Calculated properties

Task: estimate the r²SCAN result for hexagonal Mo₈Sc₃N₁₆ (P6₃/mmc).
Answer: net spin moment 0.00 μB/atom

Q: What does r²SCAN give for BaLa3Cu4O12 (Im-3)?
A: The ρ is 7.19 g/cm^3, the decomposition energy ΔEd (compound minus competing phases) is 29 meV atom⁻¹, the E_coh per atom is 5.26 eV per atom and the density of states at the Fermi energy is 0.21 per eV per atom.

Task: estimate the r²SCAN result for the (112̄0) facet of rhombohedral Os₂W₁₂Nb₂Ta₂Hf (R3̄m).
Answer: surface energy γ 3.26 J/m^2

Q: What does r2SCAN+rVV10 give for rhombohedral Sc₈ZnMg₃Se₁₆ (R3m)?
A: The ρ is 4.29 g/cm^3, the decomposition energy ΔEd (compound minus competing phases) is 6 meV atom⁻¹ and the E_coh per atom is 4.78 eV per atom.

Q: What does HSE06+D3 give for rhombohedral La₂Te₂S (R3̄m)?
A: The net spin moment is 0.00 μB/atom.

Task: estimate the HSE06 result for trigonal Sr₂BaO₃ (P3̄m1).
Answer: theoretical smallest direct gap 4.15 eV and theoretical band gap including spin-orbit coupling 4.10 eV

Task: estimate the r²SCAN result for the (101̄1) facet of rhombohedral Ni₃Sc (R3̄m).
Answer: work function Φ 3.50 eV

Q: What does G0W0@r2SCAN give for hexagonal CaLi₂OS (P6₃/mmc)?
A: The offset of the lowest direct bandgap above the fundamental bandgap in one-shot GW before excitonic corrections is 0.00 eV.